DFT-r2SCAN predicts that a vacancy–vacancy defect pair (Va_Al–Va_N) in AlN (net spin 1 μB at charge +1 and 0 μB at charge 0, in a metastable form at charge 0) (remark: such energies were too low in their lab check) has a vertical optical emission energy, conduction band to defect, charge +1 before capture of 3.01 eV, an optical ionization energy (vertical) for electron detrapping from charge 0 of 4.16 eV, a vertical transition energy for radiative hole capture, initial charge state 0 of 0.74 eV and a vertical absorption energy for exciting a valence band electron to the defect at charge +1 of 1.90 eV.

HISS gives Tc replacing Ti (Tc_Ti) in rutile TiO2 (net spin 1 μB at charge +2 and 2 μB at charge +1) (remark: depends on the cell's size; such values missed their lab check) a vertical optical emission energy, conduction band to defect, charge +2 before capture of 1.57 eV and an optical ionization energy (vertical) for electron detrapping from charge +1 of 3.66 eV.

DFT-HSE06 predicts that substitutional Zn (Zn_C) in diamond (C) (net spin 1 μB at charge -1 and 0 μB at charge -2) (remark: such energies were too low in their lab check) has a vertical optical emission energy, conduction band to defect, charge -1 before capture of 2.14 eV, an optical ionization energy (vertical) for electron detrapping from charge -2 of 2.44 eV, a vertical transition energy for radiative hole capture, initial charge state -2 of 2.85 eV and a vertical absorption energy for exciting a valence band electron to the defect at charge -1 of 3.16 eV.

DD-r2SCAN predicts that a vacancy–H defect pair (Va_Si–H_i) in 4H-SiC (on the hexagonal site of Si, net spin 2 μB at charge -1 and 1 μB at charge -2, in a metastable form at charge -2) (remark: the spin is unsure; such values missed their lab check) has a vertical optical emission energy, conduction band to defect, charge -1 before capture of 0.64 eV, an optical ionization energy (vertical) for electron detrapping from charge -2 of 1.41 eV, a vertical transition energy for radiative hole capture, initial charge state -2 of 2.10 eV and a vertical absorption energy for exciting a valence band electron to the defect at charge -1 of 2.86 eV.

HISS gives Al on Zr's site next to interstitial H in HfZrO4 (Pc) (net spin 1 μB at charge +1 and 0 μB at charge 0) (remark: the same atoms are lower as another defect; such values missed their lab check) a vertical optical emission energy, conduction band to defect, charge +1 before capture of 3.90 eV.

HISS gives a Li–N defect pair (Li_Zn–N_O) in InGaZnO4 (P2/m) (with its cations ordered, on the O site with 2 Ga + 2 Zn neighbours at a mean 2.03 Å, net spin 2 μB at charge +2 and 1 μB at charge +1, in a metastable form at charge +1) (remark: one charge is never the lowest (negative U); such values missed their lab check) a vertical optical emission energy, conduction band to defect, charge +2 before capture of 0.58 eV, an optical ionization energy (vertical) for electron detrapping from charge +1 of 3.90 eV, a vertical transition energy for radiative hole capture, initial charge state +1 of 0.15 eV and a vertical absorption energy for exciting a valence band electron to the defect at charge +2 of 3.46 eV.

DD-r2SCAN gives Sb replacing Y (Sb_Y) in C-type Y2O3 (on the Y site with 6 O neighbours at a mean 2.28 Å, net spin 1 μB at charge +1 and 0 μB at charge 0) (remark: one charge is never the lowest (negative U); such values missed their lab check) a vertical optical emission energy, conduction band to defect, charge +1 before capture of 1.90 eV and an optical ionization energy (vertical) for electron detrapping from charge 0 of 4.91 eV.

DD-r2SCAN predicts that C replacing O (C_O) in monoclinic ZrO2 (P21/c) (on the O site with 3 Zr neighbours at a mean 2.09 Å, net spin 1 μB at charge +5 and 0 μB at charge +4, in a metastable form at charge +4) (remark: it has rearranged away from the named sites; one charge is never the lowest (negative U); the host also self-traps holes; such values missed their lab check) has a vertical transition energy for radiative hole capture, initial charge state +4 of 1.27 eV and a vertical absorption energy for exciting a valence band electron to the defect at charge +5 of 4.82 eV.

DD-r2SCAN predicts that a Li–vacancy defect pair (Li_Ga–Va_O) in monoclinic Ga2O3 (on the O site with 3 Ga neighbours at a mean 1.91 Å and the Ga site with 6 O neighbours at a mean 2.00 Å, net spin 1 μB at charge -1 and 0 μB at charge -2, in a metastable form at charge -2) (remark: one charge is never the lowest (negative U); the host also self-traps holes; such values missed their lab check) has a vertical transition energy for radiative hole capture, initial charge state -2 of 2.32 eV.

HISS gives Co replacing Si (Co_Si) in sinoite (Si2N2O) (net spin 6 μB at charge +1 and 5 μB at charge 0) (remark: such values missed their lab check) a vertical optical emission energy, conduction band to defect, charge +1 before capture of 5.73 eV and a vertical absorption energy for exciting a valence band electron to the defect at charge +1 of 1.70 eV.

HISS gives Ta on Al's site in alpha-Al2O3 (R-3c) (net spin 0 μB at charge +2 and 1 μB at charge +1) (remark: such values missed their lab check) a vertical optical emission energy, conduction band to defect, charge +2 before capture of 3.22 eV, an optical ionization energy (vertical) for electron detrapping from charge +1 of 5.80 eV, a vertical transition energy for radiative hole capture, initial charge state +1 of 3.64 eV and a vertical absorption energy for exciting a valence band electron to the defect at charge +2 of 6.22 eV.

HISS gives Sr replacing Hf (Sr_Hf) in HfO2 (Pca21) (net spin 1 μB at charge +1 and 0 μB at charge 0) (remark: the same atoms are lower as another defect; such values missed their lab check) a vertical optical emission energy, conduction band to defect, charge +1 before capture of 4.25 eV and a vertical absorption energy for exciting a valence band electron to the defect at charge +1 of 2.72 eV.

DFT-r2SCAN predicts that N on S's site in 2H-MoS2 (P63/mmc) (net spin 1 μB at charge 0 and 0 μB at charge -1) (remark: depends on the cell's size; such energies were too low in their lab check) has a vertical optical emission energy, conduction band to defect, charge 0 before capture of 0.85 eV, an optical ionization energy (vertical) for electron detrapping from charge -1 of 0.88 eV, a vertical transition energy for radiative hole capture, initial charge state -1 of 0.11 eV and a vertical absorption energy for exciting a valence band electron to the defect at charge 0 of 0.14 eV.

DFT-HSE06 gives a S–Sn defect pair (S_O–Sn_Si) in alpha-quartz SiO2 (P3221) (net spin 1 μB at charge +3 and 0 μB at charge +2, in a metastable form at charge +2) (remark: it has rearranged away from the named sites; one charge is never the lowest (negative U); an unsure charge correction; such energies were too low in their lab check) a vertical optical emission energy, conduction band to defect, charge +3 before capture of 4.72 eV, an optical ionization energy (vertical) for electron detrapping from charge +2 of 7.74 eV, a vertical transition energy for radiative hole capture, initial charge state +2 of 0.09 eV and a vertical absorption energy for exciting a valence band electron to the defect at charge +3 of 3.10 eV.

HISS predicts that S replacing O (S_O) in quartz-type GeO2 (net spin 0 μB at charge +2 and 1 μB at charge +1, in a metastable form at charge +2) (remark: the same atoms are lower as another defect; a lower electronic state was found; such values missed their lab check) has a vertical optical emission energy, conduction band to defect, charge +2 before capture of 1.77 eV and a vertical absorption energy for exciting a valence band electron to the defect at charge +2 of 5.14 eV.

DFT-r2SCAN gives C on Si's site next to interstitial Fe in diamond cubic Si (Fd-3m) (net spin 3 μB at charge +1 and 2 μB at charge 0, in a metastable form at charge 0) (remark: the pair isn't bound at some charges; such energies were too low in their lab check) a vertical optical emission energy, conduction band to defect, charge +1 before capture of 0.20 eV, an optical ionization energy (vertical) for electron detrapping from charge 0 of 0.41 eV, a vertical transition energy for radiative hole capture, initial charge state 0 of 0.36 eV and a vertical absorption energy for exciting a valence band electron to the defect at charge +1 of 0.57 eV.

HISS gives C on N's site next to a vacancy of N in β-Si3N4 (P63/m) (on the N site with 3 Si neighbours at a mean 1.73 Å and the N site with 3 Si neighbours at a mean 1.74 Å, net spin 0 μB at charge 0 and 1 μB at charge -1) (remark: such values missed their lab check) a vertical optical emission energy, conduction band to defect, charge 0 before capture of 0.78 eV, an optical ionization energy (vertical) for electron detrapping from charge -1 of 3.82 eV, a vertical transition energy for radiative hole capture, initial charge state -1 of 2.81 eV and a vertical absorption energy for exciting a valence band electron to the defect at charge 0 of 5.85 eV.

DD-r2SCAN gives a Mg–vacancy defect pair (Mg_Ga–Va_Ga) in GaN (net spin 1 μB at charge +1 and 0 μB at charge 0) (remark: such values missed their lab check) a vertical optical emission energy, conduction band to defect, charge +1 before capture of 1.63 eV, an optical ionization energy (vertical) for electron detrapping from charge 0 of 2.95 eV, a vertical transition energy for radiative hole capture, initial charge state 0 of 0.75 eV and a vertical absorption energy for exciting a valence band electron to the defect at charge +1 of 2.06 eV.

DFT-HSE06 predicts that C replacing O (C_O) in A-La2O3 (net spin 1 μB at charge +5 and 0 μB at charge +4, in a metastable form at charge +4) (remark: one charge is never the lowest (negative U); an unsure charge correction; such energies were too low in their lab check) has a vertical optical emission energy, conduction band to defect, charge +5 before capture of 1.29 eV and an optical ionization energy (vertical) for electron detrapping from charge +4 of 4.41 eV.

DD-r2SCAN gives Ge replacing P (Ge_P) in GaP (net spin 1 μB at charge 0 and 0 μB at charge -1) (remark: such values missed their lab check) a vertical optical emission energy, conduction band to defect, charge 0 before capture of 1.86 eV and a vertical absorption energy for exciting a valence band electron to the defect at charge 0 of 0.49 eV.

DD-r2SCAN gives La replacing Ca (La_Ca) in CaF2 (Fm-3m) (net spin 0 μB at charge +1 and 1 μB at charge 0) (remark: such values missed their lab check) a vertical optical emission energy, conduction band to defect, charge +1 before capture of 0.26 eV, an optical ionization energy (vertical) for electron detrapping from charge 0 of 3.53 eV, a vertical transition energy for radiative hole capture, initial charge state 0 of 9.23 eV and a vertical absorption energy for exciting a valence band electron to the defect at charge +1 of 12.51 eV.

HISS predicts that Sc replacing Sn (Sc_Sn) in rutile SnO2 (P42/mnm) (net spin 2 μB at charge +1 and 1 μB at charge 0) (remark: such values missed their lab check) has a vertical optical emission energy, conduction band to defect, charge +1 before capture of 1.61 eV and a vertical absorption energy for exciting a valence band electron to the defect at charge +1 of 2.44 eV.

DD-r2SCAN predicts that Na replacing In (Na_In) in cubic In2O3 (on the In site with 6 O neighbours at a mean 2.19 Å, net spin 1 μB at charge +1 and 0 μB at charge 0) (remark: the same atoms are lower as another defect; such values missed their lab check) has a vertical optical emission energy, conduction band to defect, charge +1 before capture of 1.26 eV and an optical ionization energy (vertical) for electron detrapping from charge 0 of 3.27 eV.

DFT-HSE06 gives Pt on Mg's site in MgO (Fm-3m) (net spin 0 μB at charge +2 and 1 μB at charge +1) (remark: such energies were too low in their lab check) a vertical optical emission energy, conduction band to defect, charge +2 before capture of 2.03 eV, an optical ionization energy (vertical) for electron detrapping from charge +1 of 5.54 eV, a vertical transition energy for radiative hole capture, initial charge state +1 of 1.00 eV and a vertical absorption energy for exciting a valence band electron to the defect at charge +2 of 4.51 eV.